Simulation summary

| formula | symmetry | functional | remark | formation energy [eV per atom] |
|---|---|---|---|---|
| tetragonal Hf2Mg2SrO7 | I4/mmm, No. 139 | GGA-PBEsol | doubtful: two programs disagree under PBEsol | -3.2 |
| tetragonal CdLiKSe2 | I-4m2, No. 119 | PET-OMAD-S (machine-learned potential) | - | -1.0 |
| SrPdSb | P63/mmc | r²SCAN | - | -1.0 |
| Sr2Ir | Fm-3m | r²SCAN | - | -0.1 |